DFT results

| compound | case | method | remark | result |
|---|---|---|---|---|
| amorphous-phase Ga₂O₃ | Ga atom (neighbours O at 1.82, 1.83, 1.85 and 1.85 Å; nearest metal Ga at 2.96 Å; 2.15 Å from the defect) at an O vacancy with one H 3.4 Å away (charge 0; as H on metal; the missing O was bonded to 3 Ga; the metals nearest to the vacant site are Ga at 2.2 Å, Ga at 2.4 Å, Ga at 2.6 Å, Ga at 3.1 Å and Ga at 3.3 Å) | HSE06 on r²SCAN geometries | not checked against measurements; a learned potential made the glass; this method's Ga and In couplings were 30 to 70% too small in two measured radicals; the isotropic part lacks core polarization; this form is never the stable one in HSE06 | ⁶⁹Ga isotropic hyperfine coupling constant -13.6 MHz; smallest-magnitude principal value of the ⁶⁹Ga hyperfine tensor -13.3 MHz; principal ⁶⁹Ga hyperfine coupling constant of intermediate magnitude -13.6 MHz; ⁶⁹Ga HFC tensor principal value of greatest magnitude -13.8 MHz |
| HfS₂/CuGaP₂Se₆ heterostructure (monolayer on polar monolayer) | √3×√3 supercell stacked on 1×1 with a 30° rotation, lattice mismatch taken up by the polar layer, whose dipole points away from the HfS₂ on its side without Cu | rev-vdW-DF2 | not checked against measurements | calculated E_gap 0.48 eV |
| GaN(10-10) with 1 ML NH₂ atop surface Ga and 1 ML H atop surface N (one per site) | gain peak (mostly the N-H stretch of weakly hydrogen-bonded NH bonded to three Ga) in the infrared difference spectrum (after less before, reacting groups only, field normal to the surface, 20 cm-1 line width) of the step N-H* + HfCl4 → N-HfCl3* + HCl, slab model with a cell area of 1.0 nm² | r²SCAN+rVV10 | the product may have lower forms | band position (harmonic approximation) 3352 cm⁻¹ |
| transition state (TS) of the gas-phase silylation Ta(N(CH₃)₂)5 + SiH₂Cl₂ → Ta(N(CH₃)₂)4(SiHCl₂) + HN(CH₃)₂ | singlet PES, step 1/2 | ωB97X-D3(BJ) | - | hydrogen–nitrogen distance for the bond that the reaction forms 1.34 Å; Mayer bond order (MBO) of the H–N bond created during the reaction 0.31 |
| amorphous InZnO_x (In/Zn = 1/5) | Zn atom (bonded to 4 O; 3.87 Å from the defect) at an O vacancy (charge +2; the missing O was bonded to 1 In and 3 Zn; nearest metals Zn at 2.2 Å, In at 2.3 Å, Zn at 2.3 Å, Zn at 2.5 Å and Zn at 3.3 Å) | r²SCAN | not checked against measurements; a learned potential made the glass; without the cell's charged background, about 0.2 eV higher per unit of positive charge; with the core hole its sign may differ | initial-state chemical shift of the Zn 1s binding energy from its mean in the defect-free film 0.03 eV; Zn 1s binding energy shift without final-state effects, relative to the same atom in the absence of the defect 0.12 eV |
| S substituting for Co at the coincidence interface of B20 CoSi(001) with bcc Ta(110) | one solute atom per 1.15 nm², matched at 6:15 surface cells, rotated by 1°, Ta strained by 2.7% and -3.2% | r²SCAN | not checked against measurements; an idealized interface, with no sites tried inside the Ta; r2SCAN probably overstates its magnetism; a lower, rearranged form isn't counted; the host has moments that may be an artifact; the interface was relaxed in a higher electronic state; the solute relaxes over 1 Å off that site | ΔE_seg for the lowest-energy segregation site, bulk CoSi substitutional reference (negative = attractive) -4.45 eV |
| F-43m GaP host with selenium incorporated at 1.56% of the phosphorus lattice positions (3.9×10²⁰ cm⁻³) | periodic dopants in charge state q = 0, undoped lattice parameters from r2SCAN, w/o SOC | LAK on r²SCAN geometries | the same calculation in HSE06 missed its lab check; the sampled k-points may miss some valleys | EF relative to the VB edge 2.373 eV; electron optical mass 0.399 m₀; plasma energy Ep without background dielectric screening 1.15 eV |
| the gas-phase protolysis Rh(C2H4)2(acac) + HBr → Rh(C2H4)2Br + Hacac | Hacac: acetylacetone (enol), acac: acetylacetonate | PW6B95-D3(BJ)//ωB97X-D3(BJ) | the same calculation in ωB97M-V missed its lab check on activation energies; the saddle lies below the separated products | enthalpic barrier at 298 K from infinitely separated reactants along the singlet reaction path 15.5 kJ/mol |